Relaxed structures from a DFT study of vanadium on In's site in free-standing monolayer InSe

They can include metastable forms and reference structures, such as a clean host or a free molecule. Learned potentials proposed many of the starting structures, and made any amorphous part.

A slab (In71Se72V, charge -2, net moment 2 μB), relaxed in HSE06:
144
Lattice="24.2335 0 0 -12.1167 20.9868 0 0 0 21" pbc="T T F"
Se 0.004 2.241 7.85
Se 4.035 2.33 7.769
Se 8.077 2.334 7.758
Se 12.123 2.334 7.758
Se 16.167 2.333 7.769
Se 20.211 2.321 7.802
Se -2.013 5.809 7.783
Se 2.016 5.817 7.771
Se 6.059 5.829 7.76
Se 10.102 5.833 7.757
Se 14.143 5.832 7.764
Se 18.183 5.822 7.776
Se -4.039 9.318 7.773
Se -0.002 9.317 7.771
Se 4.038 9.323 7.76
Se 8.083 9.332 7.76
Se 12.121 9.334 7.765
Se 16.157 9.329 7.77
Se -6.066 12.829 7.773
Se -2.024 12.822 7.766
Se 2.018 12.822 7.765
Se 6.06 12.827 7.762
Se 10.104 12.836 7.771
Se 14.133 12.838 7.778
Se -8.092 16.338 7.782
Se -4.047 16.326 7.77
Se -0.003 16.322 7.764
Se 4.041 16.324 7.77
Se 8.084 16.332 7.783
Se 12.115 16.345 7.804
Se -6.069 19.824 7.767
Se -2.023 19.822 7.758
Se 2.022 19.82 7.759
Se 6.068 19.821 7.781
Se -10.171 19.869 7.846
Se 10.167 19.862 7.832
In 8.066 -0.001 9.012
In 12.116 -0.001 9.008
In 1.992 3.469 9.031
In 6.045 3.49 9.014
In 10.096 3.497 9.007
In 14.145 3.496 9.014
In 18.196 3.485 9.035
In -4.024 6.98 9.029
In 0.003 6.979 9.03
In 4.031 6.984 9.015
In 8.076 6.996 9.009
In 12.121 6.999 9.012
In 16.166 6.993 9.021
In -6.055 10.495 9.022
In -2.019 10.487 9.021
In 2.018 10.486 9.016
In 6.057 10.493 9.01
In 10.1 10.504 9.017
In 14.139 10.505 9.022
In -8.083 14.011 9.029
In -4.043 13.994 9.02
In -0.003 13.989 9.016
In 4.04 13.991 9.017
In 8.079 14 9.021
In 12.116 14.017 9.037
In -6.07 17.499 9.028
In -2.025 17.491 9.015
In 2.02 17.49 9.016
In 6.064 17.493 9.033
In 10.095 17.545 9.04
In -8.113 20.977 9.027
In 4.047 20.985 9.018
In 8.124 20.958 9.037
In -1.975 3.466 9.053
In -10.101 17.545 9.052
In 0.004 0 9.473
In 4.021 0.011 11.827
In 8.074 0 11.813
In 12.112 0 11.81
In 2.014 3.469 11.832
In 6.056 3.496 11.815
In 10.099 3.499 11.809
In 14.143 3.497 11.816
In 18.193 3.487 11.835
In -4.023 6.981 11.831
In 0.006 6.977 11.834
In 4.035 6.989 11.816
In 8.079 6.997 11.81
In 12.121 6.999 11.814
In 16.165 6.994 11.823
In -6.055 10.495 11.824
In -2.018 10.488 11.823
In 2.018 10.486 11.819
In 6.056 10.489 11.812
In 10.1 10.502 11.819
In 14.139 10.504 11.824
In -8.081 14.012 11.831
In -4.042 13.994 11.823
In -0.004 13.989 11.818
In 4.036 13.988 11.82
In 8.07 13.984 11.821
In 12.116 14.016 11.837
In -6.068 17.504 11.832
In -2.025 17.491 11.817
In 2.015 17.489 11.819
In 6.057 17.49 11.836
In 10.083 17.51 11.845
In 4.027 20.984 11.818
In 8.083 20.969 11.841
In -1.97 3.455 11.857
In -10.105 17.553 11.855
V 11.991 20.904 12.305
Se 0.041 2.339 13.116
Se 4.061 2.343 13.088
Se 8.087 2.336 13.064
Se 12.119 2.333 13.064
Se 16.153 2.33 13.076
Se 20.198 2.323 13.094
Se -2.015 5.823 13.09
Se 2.035 5.833 13.08
Se 6.066 5.835 13.066
Se 10.101 5.832 13.064
Se 14.138 5.831 13.07
Se 18.178 5.828 13.081
Se -4.038 9.324 13.076
Se 0.001 9.325 13.075
Se 4.042 9.326 13.069
Se 8.08 9.329 13.066
Se 12.119 9.329 13.071
Se 16.157 9.329 13.075
Se -6.06 12.827 13.076
Se -2.022 12.823 13.074
Se 2.015 12.821 13.071
Se 6.05 12.813 13.073
Se 10.095 12.826 13.078
Se 14.137 12.831 13.083
Se -8.079 16.33 13.088
Se -4.039 16.325 13.074
Se -0.006 16.321 13.07
Se 4.026 16.316 13.076
Se 8.059 16.293 13.083
Se 12.112 16.336 13.094
Se -6.041 19.832 13.078
Se -2.018 19.824 13.068
Se 2.004 19.82 13.072
Se 6.019 19.821 13.081
Se -10.055 19.853 13.117
Se 9.926 19.729 13.243

A slab (In71Se72V, charge +2, net moment 2 μB), relaxed in HSE06:
144
Lattice="24.2335 0 0 -12.1167 20.9868 0 0 0 21" pbc="T T F"
Se 4.063 2.345 7.805
Se 20.171 2.345 7.804
Se -2.026 5.846 7.827
Se 2.026 5.846 7.828
Se -4.047 9.327 7.849
Se -8.066 16.31 7.831
Se 8.067 16.309 7.83
Se 12.117 16.296 7.806
Se -6.04 19.817 7.83
Se 6.041 19.818 7.83
Se 8.08 2.326 7.857
Se 12.116 2.322 7.863
Se 16.153 2.325 7.856
Se 0 2.404 7.932
Se 6.056 5.834 7.854
Se 10.089 5.825 7.897
Se 14.143 5.825 7.901
Se 18.179 5.834 7.855
Se -0.001 9.319 7.871
Se 4.047 9.327 7.851
Se 8.071 9.332 7.858
Se 12.116 9.337 7.898
Se 16.163 9.333 7.862
Se -6.063 12.82 7.85
Se -2.029 12.821 7.901
Se 2.028 12.821 7.906
Se 6.064 12.819 7.852
Se 10.091 12.826 7.855
Se 14.142 12.827 7.857
Se -4.047 16.328 7.87
Se -0.001 16.334 7.902
Se 4.046 16.329 7.872
Se -10.034 19.784 7.935
Se -2.017 19.827 7.851
Se 2.016 19.827 7.851
Se 10.034 19.784 7.934
In 0 0 8.834
In 4.133 0.055 9.109
In 20.1 0.055 9.109
In 6.072 3.506 9.103
In 10.097 3.476 9.116
In 14.135 3.474 9.116
In 18.162 3.505 9.103
In 2.114 3.551 9.107
In 22.119 3.552 9.107
In -4.039 7.005 9.111
In 0 6.979 9.105
In 4.041 7.003 9.111
In 8.059 7.009 9.116
In 12.115 6.997 9.111
In 16.175 7.008 9.115
In -6.053 10.498 9.119
In -2.031 10.469 9.115
In 2.03 10.467 9.115
In 6.056 10.495 9.12
In 10.076 10.504 9.116
In 14.155 10.504 9.116
In -8.07 13.986 9.113
In -4.067 13.996 9.117
In -0.002 13.993 9.109
In 4.067 13.996 9.116
In 8.072 13.986 9.113
In 12.116 13.975 9.104
In 10.098 17.38 9.11
In 14.135 17.379 9.11
In -6.071 17.496 9.109
In -2.038 17.511 9.117
In 2.035 17.511 9.117
In 6.072 17.497 9.108
In -4.031 20.983 9.113
In -0.001 20.98 9.121
In 4.03 20.982 9.113
In 4.09 0.052 11.896
In 20.145 0.052 11.895
In 2.088 3.514 11.894
In 6.067 3.503 11.91
In 10.095 3.475 11.918
In 14.137 3.473 11.918
In 18.167 3.502 11.909
In 22.146 3.515 11.894
In -4.032 6.993 11.915
In 0 6.969 11.906
In 4.033 6.99 11.915
In 8.056 7.008 11.918
In 12.115 6.997 11.926
In 16.177 7.007 11.917
In -6.052 10.498 11.92
In -2.03 10.466 11.916
In 2.029 10.463 11.917
In 6.056 10.495 11.92
In 10.076 10.506 11.918
In 14.155 10.507 11.918
In -8.077 13.999 11.918
In -4.069 13.998 11.918
In -0.002 13.993 11.928
In 4.07 13.998 11.918
In 8.08 13.999 11.918
In 12.116 13.981 11.911
In 10.117 17.421 11.896
In 14.117 17.42 11.896
In -6.08 17.501 11.91
In -2.04 17.512 11.919
In 2.038 17.512 11.919
In 6.081 17.502 11.909
In -4.045 20.983 11.918
In 0 20.979 11.921
In 4.045 20.982 11.917
V 0 0 12.026
Se 0 2.247 12.974
Se -10.171 19.864 12.974
Se 10.172 19.864 12.975
Se 10.087 5.825 13.137
Se 14.146 5.825 13.133
Se 12.116 9.339 13.137
Se -2.031 12.819 13.132
Se 2.03 12.819 13.127
Se 0 16.336 13.133
Se 4.053 2.341 13.195
Se 8.071 2.327 13.169
Se 12.116 2.324 13.174
Se 16.163 2.327 13.168
Se 20.18 2.341 13.195
Se -2.014 5.812 13.177
Se 2.014 5.812 13.177
Se 6.051 5.827 13.17
Se 18.184 5.827 13.167
Se -4.043 9.317 13.18
Se -0.001 9.305 13.153
Se 4.044 9.316 13.179
Se 8.072 9.331 13.178
Se 16.163 9.332 13.173
Se -6.069 12.827 13.182
Se 6.07 12.826 13.18
Se 10.097 12.833 13.171
Se 14.137 12.834 13.17
Se -8.09 16.337 13.18
Se -4.058 16.334 13.158
Se 4.058 16.335 13.155
Se 8.09 16.336 13.18
Se 12.117 16.306 13.196
Se -6.076 19.825 13.18
Se -2.027 19.83 13.183
Se 2.027 19.83 13.182
Se 6.077 19.825 13.18

A slab (In71Se72V, charge +2), relaxed in HSE06:
144
Lattice="24.2335 0 0 -12.1167 20.9868 0 0 0 21" pbc="T T F"
Se 4.081 2.357 7.786
Se 20.159 2.358 7.784
Se -2.017 5.866 7.826
Se 2.023 5.866 7.826
Se -8.045 16.307 7.826
Se 8.05 16.306 7.823
Se 12.121 16.28 7.784
Se -6.025 19.806 7.826
Se 6.03 19.805 7.823
Se 8.093 2.331 7.874
Se 12.12 2.332 7.868
Se 16.146 2.331 7.873
Se 6.066 5.843 7.874
Se 10.102 5.833 7.869
Se 14.138 5.833 7.869
Se 18.174 5.844 7.873
Se -4.036 9.336 7.876
Se 0.003 9.337 7.88
Se 4.042 9.336 7.877
Se 8.079 9.331 7.868
Se 12.12 9.327 7.869
Se 16.161 9.33 7.868
Se -6.049 12.824 7.877
Se -2.014 12.828 7.876
Se 2.02 12.828 7.876
Se 6.056 12.824 7.876
Se 10.092 12.818 7.873
Se 14.148 12.818 7.873
Se -4.029 16.321 7.879
Se 0.003 16.322 7.876
Se 4.035 16.321 7.878
Se -2.011 19.82 7.877
Se 2.017 19.819 7.876
Se 0.003 2.235 8.065
Se -10.179 19.872 8.065
Se 10.186 19.872 8.066
In 4.108 0.033 9.018
In 20.131 0.033 9.013
In 2.082 3.541 9.019
In 22.158 3.541 9.018
In 10.093 17.418 9.013
In 14.146 17.419 9.018
In 8.097 0.001 9.122
In 12.12 0.008 9.132
In 16.142 0.001 9.121
In 6.087 3.514 9.107
In 10.115 3.508 9.127
In 14.125 3.508 9.127
In 18.153 3.514 9.105
In -4.043 7.012 9.122
In 0.003 7.009 9.111
In 4.049 7.012 9.122
In 8.095 7.006 9.127
In 12.12 6.997 9.128
In 16.144 7.006 9.127
In -2.019 10.504 9.134
In 2.025 10.504 9.134
In 6.067 10.492 9.132
In 10.1 10.479 9.127
In 14.14 10.479 9.127
In 18.173 10.492 9.132
In -8.065 13.98 9.121
In -4.029 13.987 9.134
In 0.003 13.993 9.136
In 4.035 13.986 9.134
In 8.072 13.98 9.121
In 12.12 13.964 9.105
In -6.045 17.485 9.111
In -2.008 17.489 9.134
In 2.013 17.488 9.134
In 6.05 17.484 9.109
In 0.004 0.003 9.509
In 4.277 0.165 11.801
In 19.958 0.168 11.795
In 2.28 3.621 11.802
In 21.96 3.621 11.801
In 10.124 17.2 11.795
In 14.117 17.207 11.8
In 8.109 0.001 11.93
In 12.12 0.009 11.934
In 16.131 0.001 11.929
In 6.129 3.539 11.918
In 10.122 3.51 11.928
In 14.118 3.51 11.928
In 18.111 3.539 11.917
In -4.049 7.022 11.93
In 0.003 6.994 11.913
In 4.055 7.022 11.93
In 8.101 7.011 11.928
In 12.12 6.997 11.931
In 16.139 7.011 11.928
In -2.016 10.502 11.934
In 2.022 10.502 11.934
In 6.067 10.492 11.934
In 10.099 10.472 11.928
In 14.141 10.471 11.928
In 18.173 10.492 11.934
In 12.12 13.914 11.917
In -8.06 13.969 11.929
In -4.03 13.991 11.934
In 0.003 13.993 11.937
In 4.036 13.991 11.934
In 8.066 13.969 11.929
In -6.059 17.493 11.913
In -2.011 17.487 11.934
In 2.018 17.487 11.934
In 6.065 17.493 11.911
V 0.007 0.004 12.29
Se 0.004 2.214 12.687
Se -10.197 19.884 12.685
Se 10.209 19.886 12.669
Se 8.096 2.333 13.182
Se 12.12 2.334 13.197
Se 16.145 2.333 13.182
Se 4.084 2.358 13.216
Se 20.157 2.357 13.215
Se -2.014 5.815 13.192
Se 2.02 5.815 13.193
Se 6.069 5.845 13.182
Se 10.103 5.833 13.191
Se 14.138 5.833 13.191
Se 18.171 5.845 13.182
Se -4.035 9.332 13.194
Se 0.003 9.309 13.178
Se 4.041 9.332 13.193
Se 8.081 9.33 13.197
Se 12.12 9.327 13.191
Se 16.159 9.329 13.197
Se -6.053 12.827 13.193
Se -2.016 12.827 13.196
Se 2.023 12.827 13.196
Se 6.059 12.827 13.193
Se 10.093 12.816 13.182
Se 14.147 12.815 13.182
Se -8.088 16.335 13.192
Se -4.054 16.335 13.178
Se 0.003 16.325 13.196
Se 4.061 16.336 13.178
Se 8.094 16.336 13.191
Se 12.12 16.278 13.214
Se -6.07 19.829 13.192
Se -2.015 19.821 13.193
Se 2.022 19.821 13.193
Se 6.078 19.829 13.19

A slab (In71Se72V, charge +1, net moment 1 μB), relaxed in HSE06:
144
Lattice="24.2335 0 0 -12.1167 20.9868 0 0 0 21" pbc="T T F"
Se 20.186 2.337 7.836
Se 4.043 2.36 7.827
Se 8.085 2.352 7.843
Se -2.019 5.835 7.839
Se 2.017 5.838 7.839
Se -6.054 12.806 7.849
Se -2.006 12.815 7.845
Se 14.122 12.809 7.843
Se 0.016 16.318 7.845
Se 8.069 16.321 7.837
Se 12.094 16.306 7.828
Se -2.001 19.827 7.848
Se 6.054 19.817 7.839
Se -0.004 2.269 7.911
Se 12.121 2.336 7.853
Se 16.155 2.332 7.852
Se 6.059 5.837 7.853
Se 10.099 5.835 7.853
Se 14.137 5.829 7.854
Se 18.175 5.83 7.852
Se -4.035 9.321 7.854
Se 0.003 9.327 7.853
Se 4.04 9.327 7.855
Se 8.076 9.328 7.853
Se 12.113 9.324 7.852
Se 16.154 9.322 7.852
Se 2.022 12.824 7.854
Se 6.058 12.824 7.855
Se 10.091 12.821 7.851
Se -8.092 16.308 7.94
Se -4.01 16.308 7.911
Se 4.04 16.321 7.852
Se -6.052 19.843 7.935
Se 2.027 19.821 7.854
Se -10.178 19.869 7.93
Se 10.149 19.856 7.91
In 3.989 0.046 9.068
In 8.136 0.045 9.106
In 12.141 0.013 9.11
In 16.165 0.003 9.107
In 20.192 0 9.075
In -2.021 3.5 9.075
In 1.999 3.508 9.076
In 6.062 3.512 9.102
In 10.111 3.511 9.108
In 14.143 3.501 9.109
In 18.174 3.498 9.103
In -0.003 6.994 9.101
In 4.034 6.997 9.106
In 8.08 7.001 9.108
In 12.12 6.994 9.109
In 16.156 6.989 9.109
In 20.197 6.985 9.106
In -2.014 10.481 9.108
In 2.022 10.492 9.109
In 6.058 10.493 9.11
In 10.094 10.489 9.108
In 14.131 10.474 9.107
In 18.176 10.465 9.109
In -4.024 13.935 9.11
In 16.146 13.918 9.105
In 0.009 13.987 9.109
In 4.041 13.99 9.109
In 8.074 13.995 9.105
In 12.104 13.981 9.101
In -6.041 17.482 9.068
In -1.962 17.506 9.11
In 2.032 17.491 9.108
In 6.058 17.492 9.1
In 10.075 17.502 9.076
In 14.07 17.512 9.068
In 24.187 0.026 9.404
In 8.133 0.044 11.904
In 12.141 0.012 11.911
In 16.169 0.003 11.908
In 20.178 0.032 11.873
In 4.007 0.08 11.871
In 2.036 3.507 11.874
In 6.071 3.517 11.902
In 10.112 3.511 11.909
In 14.142 3.501 11.91
In 18.167 3.502 11.904
In 22.178 3.496 11.873
In -0.003 6.986 11.902
In 4.033 6.994 11.907
In 8.081 7.002 11.908
In 12.12 6.994 11.91
In 16.156 6.99 11.909
In 20.198 6.982 11.908
In -2.013 10.48 11.909
In 2.021 10.49 11.908
In 6.058 10.494 11.91
In 10.093 10.488 11.908
In 14.132 10.474 11.908
In 18.177 10.466 11.911
In -4.025 13.937 11.906
In 16.144 13.921 11.904
In 0.009 13.987 11.909
In 4.042 13.992 11.908
In 8.075 13.997 11.907
In 12.104 13.971 11.901
In -6.047 17.486 11.927
In -1.964 17.506 11.906
In 2.034 17.491 11.909
In 6.064 17.496 11.901
In 10.095 17.471 11.873
In 14.049 17.481 11.872
V 24.198 0.019 12.231
Se -0.004 2.296 13.109
Se -8.11 16.324 13.051
Se -4.021 16.314 13.098
Se -6.074 19.85 13.057
Se 10.125 19.842 13.11
Se -10.155 19.856 13.071
Se 12.12 2.336 13.168
Se 16.157 2.332 13.164
Se 20.187 2.336 13.163
Se 4.044 2.358 13.171
Se 8.083 2.35 13.17
Se -2.014 5.809 13.159
Se 2.013 5.814 13.16
Se 6.058 5.835 13.162
Se 10.098 5.834 13.166
Se 14.137 5.829 13.166
Se 18.176 5.829 13.164
Se -4.033 9.317 13.164
Se 0.003 9.316 13.16
Se 4.038 9.323 13.162
Se 8.077 9.328 13.166
Se 12.113 9.325 13.165
Se 16.153 9.322 13.168
Se -6.057 12.811 13.166
Se -2.008 12.815 13.172
Se 2.023 12.823 13.163
Se 6.062 12.828 13.162
Se 10.092 12.823 13.162
Se 14.122 12.812 13.169
Se 0.015 16.319 13.173
Se 4.05 16.326 13.16
Se 8.087 16.336 13.16
Se 12.095 16.306 13.169
Se -2.007 19.827 13.168
Se 2.032 19.821 13.164
Se 6.079 19.826 13.158

A slab (In71Se72V, charge +1, net moment 3 μB), relaxed in HSE06:
144
Lattice="24.2335 0 0 -12.1167 20.9868 0 0 0 21" pbc="T T F"
Se 4.054 2.342 7.63
Se 8.083 2.333 7.631
Se 12.116 2.331 7.624
Se 16.148 2.334 7.631
Se 20.176 2.343 7.629
Se -0.002 2.502 7.633
Se 6.062 5.835 7.63
Se 10.098 5.831 7.622
Se 14.134 5.832 7.622
Se 18.17 5.836 7.631
Se -4.039 9.334 7.624
Se 0 9.321 7.637
Se 4.038 9.333 7.623
Se 8.076 9.329 7.623
Se 12.116 9.327 7.622
Se 16.156 9.329 7.624
Se -6.054 12.825 7.625
Se -2.019 12.826 7.63
Se 2.019 12.826 7.63
Se 6.054 12.825 7.623
Se 10.095 12.821 7.63
Se 14.138 12.821 7.631
Se -4.044 16.327 7.638
Se 0 16.323 7.63
Se 4.044 16.327 7.637
Se 12.116 16.306 7.63
Se -9.949 19.736 7.634
Se 9.95 19.738 7.633
Se -2.016 19.818 7.625
Se 2.015 19.819 7.624
Se -2.025 5.832 7.654
Se 2.023 5.831 7.654
Se -8.078 16.319 7.655
Se 8.079 16.32 7.654
Se -6.055 19.824 7.655
Se 6.054 19.826 7.654
In 0.001 0 7.925
In 8.106 0.005 8.893
In 12.116 0.002 8.882
In 16.127 0.006 8.891
In 6.092 3.518 8.894
In 10.107 3.506 8.882
In 14.124 3.506 8.882
In 18.139 3.519 8.894
In -0.001 7.006 8.908
In 4.056 7.018 8.89
In 8.089 7.002 8.881
In 12.116 6.997 8.879
In 16.143 7.003 8.882
In 20.175 7.018 8.891
In -6.06 10.494 8.882
In -2.021 10.497 8.887
In 2.02 10.497 8.886
In 6.059 10.494 8.881
In 10.097 10.482 8.881
In 14.135 10.482 8.882
In -4.036 13.989 8.887
In 0 13.992 8.886
In 4.037 13.99 8.886
In 8.068 13.966 8.89
In 12.117 13.953 8.893
In 16.165 13.965 8.892
In -6.049 17.484 8.91
In -2.016 17.489 8.888
In 2.016 17.489 8.887
In 6.049 17.485 8.909
In 4.131 0.067 8.952
In 20.102 0.068 8.951
In 2.122 3.544 8.953
In 22.109 3.545 8.951
In 10.109 17.378 8.953
In 14.125 17.377 8.952
In 4.076 0.031 11.745
In 8.103 0.003 11.692
In 12.116 0.002 11.683
In 16.13 0.003 11.69
In 20.157 0.033 11.744
In 2.064 3.514 11.746
In 6.084 3.514 11.698
In 10.107 3.506 11.682
In 14.125 3.506 11.682
In 18.147 3.514 11.698
In 22.167 3.515 11.744
In 0 7.006 11.705
In 4.053 7.017 11.689
In 8.089 7.002 11.681
In 12.116 6.997 11.679
In 16.143 7.002 11.682
In 20.179 7.017 11.69
In -6.06 10.494 11.683
In -2.021 10.498 11.687
In 2.021 10.498 11.686
In 6.059 10.493 11.681
In 10.098 10.482 11.681
In 14.135 10.482 11.682
In -8.067 13.969 11.691
In -4.036 13.988 11.688
In 0 13.992 11.685
In 4.036 13.988 11.686
In 8.068 13.969 11.689
In 12.117 13.961 11.698
In 10.106 17.443 11.746
In 14.128 17.441 11.745
In -6.049 17.484 11.708
In -2.015 17.489 11.688
In 2.015 17.489 11.687
In 6.05 17.485 11.706
Se 8.092 2.336 12.943
Se 12.116 2.332 12.939
Se 16.14 2.336 12.942
Se 6.068 5.841 12.941
Se 10.1 5.833 12.939
Se 14.132 5.833 12.939
Se 18.165 5.842 12.942
Se -4.042 9.338 12.945
Se 0 9.337 12.945
Se 4.042 9.338 12.944
Se 8.077 9.328 12.938
Se 12.116 9.324 12.939
Se 16.155 9.329 12.939
Se -6.051 12.817 12.946
Se -2.017 12.827 12.942
Se 2.018 12.827 12.941
Se 6.051 12.818 12.944
Se 10.092 12.812 12.942
Se 14.14 12.812 12.942
Se -4.031 16.319 12.947
Se 0 16.321 12.942
Se 4.031 16.319 12.945
Se -2.008 19.819 12.946
Se 2.009 19.819 12.946
Se 4.071 2.351 12.992
Se 20.161 2.352 12.992
Se -0.002 2.461 12.978
Se -2.036 5.857 12.952
Se 2.036 5.857 12.952
Se -8.063 16.295 12.954
Se 8.063 16.296 12.952
Se 12.117 16.286 12.992
Se -9.982 19.755 12.981
Se -6.026 19.823 12.954
Se 6.027 19.823 12.952
Se 9.985 19.759 12.978
V 0.003 -0.001 13.378

A slab (In71Se72V, charge +1, net moment 1 μB), relaxed in HSE06:
144
Lattice="24.2335 0 0 -12.1167 20.9868 0 0 0 21" pbc="T T F"
Se 20.178 2.347 7.822
Se 4.058 2.367 7.808
Se -2.014 5.844 7.843
Se -8.046 16.304 7.808
Se 12.101 16.295 7.807
Se -6.022 19.81 7.808
Se 6.053 19.816 7.842
Se 8.086 2.337 7.869
Se 12.12 2.335 7.866
Se 16.152 2.334 7.867
Se 2.02 5.841 7.86
Se 6.063 5.843 7.874
Se 10.099 5.835 7.871
Se 14.137 5.834 7.869
Se 18.176 5.839 7.867
Se -4.033 9.329 7.873
Se 0.006 9.33 7.877
Se 4.043 9.33 7.882
Se 8.078 9.332 7.875
Se 12.117 9.33 7.871
Se 16.159 9.33 7.867
Se -6.049 12.82 7.866
Se -2.01 12.825 7.87
Se 2.026 12.826 7.876
Se 6.062 12.827 7.882
Se 10.092 12.821 7.874
Se 14.141 12.822 7.869
Se -4.024 16.319 7.862
Se 0.009 16.322 7.87
Se 4.043 16.324 7.876
Se 8.072 16.323 7.858
Se -2.006 19.822 7.866
Se 2.025 19.822 7.872
Se 0.001 2.249 7.991
Se -10.155 19.859 7.979
Se 10.174 19.869 7.99
In 4.091 0.022 9.008
In 14.147 17.439 9.008
In 8.092 0 9.109
In 12.125 0.007 9.124
In 16.159 0.003 9.119
In 20.169 0.021 9.069
In 2.038 3.509 9.074
In 6.07 3.511 9.11
In 10.109 3.505 9.123
In 14.134 3.504 9.123
In 18.168 3.507 9.109
In 22.188 3.517 9.07
In -4.035 6.998 9.12
In -0.002 7.001 9.12
In 4.042 7.001 9.13
In 8.087 7.004 9.129
In 12.12 6.998 9.126
In 16.153 7.001 9.123
In -6.056 10.49 9.125
In -2.015 10.497 9.128
In 2.023 10.499 9.134
In 6.063 10.495 9.136
In 10.099 10.488 9.129
In 14.14 10.486 9.123
In -8.066 13.986 9.109
In -4.029 13.987 9.12
In 0.006 13.992 9.129
In 4.04 13.993 9.133
In 8.078 13.992 9.129
In 12.116 13.981 9.109
In -6.048 17.488 9.087
In -2.007 17.49 9.12
In 2.022 17.491 9.128
In 6.057 17.495 9.119
In 10.101 17.474 9.072
In -12.103 20.984 9.432
In 4.207 0.129 11.793
In 14.113 17.284 11.792
In 8.094 0.001 11.914
In 12.125 0.007 11.925
In 16.159 0.004 11.923
In 20.122 0.077 11.857
In 2.11 3.519 11.868
In 6.09 3.527 11.916
In 10.111 3.506 11.923
In 14.131 3.505 11.923
In 18.15 3.518 11.912
In 22.117 3.53 11.858
In -4.037 6.998 11.923
In -0.003 6.989 11.921
In 4.038 6.998 11.933
In 8.089 7.006 11.929
In 12.12 6.998 11.927
In 16.151 7.004 11.923
In -6.056 10.49 11.925
In -2.015 10.496 11.928
In 2.02 10.497 11.933
In 6.062 10.496 11.937
In 10.098 10.485 11.929
In 14.14 10.484 11.923
In -8.066 13.983 11.914
In -4.032 13.992 11.919
In 0.004 13.994 11.929
In 4.04 13.996 11.932
In 8.08 13.997 11.932
In 12.112 13.955 11.915
In 10.129 17.404 11.866
In -6.062 17.496 11.888
In -2.013 17.49 11.919
In 2.024 17.492 11.927
In 6.067 17.502 11.92
V 24.212 0.019 12.269
Se -10.182 19.872 12.728
Se -0.027 2.255 13.039
Se 10.157 19.889 13.036
Se 4.061 2.341 13.193
Se 8.083 2.331 13.169
Se 12.119 2.334 13.184
Se 16.154 2.336 13.175
Se 20.175 2.348 13.188
Se -2.014 5.807 13.182
Se 2.01 5.799 13.183
Se 6.063 5.837 13.184
Se 10.101 5.832 13.184
Se 14.139 5.833 13.181
Se 18.175 5.837 13.175
Se -4.034 9.324 13.18
Se 0.002 9.315 13.18
Se 4.038 9.324 13.188
Se 8.081 9.33 13.192
Se 12.121 9.33 13.184
Se 16.159 9.331 13.184
Se -6.055 12.83 13.175
Se -2.018 12.829 13.182
Se 2.023 12.828 13.187
Se 6.065 12.835 13.187
Se 10.097 12.824 13.183
Se 14.144 12.828 13.169
Se -8.089 16.344 13.162
Se -4.055 16.337 13.158
Se 0.002 16.328 13.181
Se 4.055 16.336 13.178
Se 12.124 16.306 13.192
Se 8.104 16.354 13.182
Se -6.078 19.827 13.162
Se -2.018 19.823 13.175
Se 2.029 19.826 13.179
Se 6.085 19.835 13.18
